r2SCAN+rVV10 run on amorphous SiO2 with 4.1 OH per nm², reaction Ru(C6H6)(chd) → Ru(C6H6)* + chd (Ru(C6H6)(chd) = (benzene)(1,3-cyclohexadiene)ruthenium) at a full inhibitor layer of bis(dimethylamino)dimethylsilane (bound by SiMe2(NMe2)2 + H* → SiC4H12N* + C2H7N; 2.1 per nm²), 1.45 nm² cell (remark: not checked against measurements; from a constrained structure, not a true saddle; includes a rearrangement of the surface; one patch of a glass that a learned potential made; the constraint may raise the top; the products lie above the transition state; the slab has a lower form) finished: transition-state energy relative to the separated reactants = 2.92 eV, ΔE_TS, inhibited minus uninhibited surface, each at its best site = 2.32 eV
optB88-vdW//r2SCAN+rVV10 run on clean (0001) facet of Ru, reaction Hf(MeCp)2Me(OMe) → C14H19HfO* + H* (by C-H scission; Hf(MeCp)2Me(OMe) = methoxo(methyl)bis(methylcyclopentadienyl)hafnium) at a full inhibitor layer of 3-hexyne (bound by hexyne → C6H9* + ½ H2; 3.2 per nm²), less one molecule per cell,, A = 1.57 nm² per cell (remark: not checked against measurements) finished: transition-state energy relative to the separated reactants = 0.29 eV, energy barrier with respect to the adsorbed state = 1.10 eV, ΔE_TS, inhibited minus uninhibited surface, each at its best site = 1.87 eV, energy of the adsorbed products relative to the separated reactants = -0.25 eV